First-principles data

r2SCAN gives Ga3Al5N4P4 (P1) a CBM effective mass of 0.43 m₀.
LDA predicts that a two-dimensional structure of Ge2STe (Pmc2_1) (4-layer slab) (remark: doubtful) has a CBM effective mass of 0.18 m₀.
HSE06 predicts that PtPd3K4Rb2Cs2Te8 (P1) (remark: doubtful) has a CBM effective mass of 0.46 m₀.
SG4 predicts that Pd4TiHfO12 (C2/m) has a CBM effective mass of 0.70 m₀.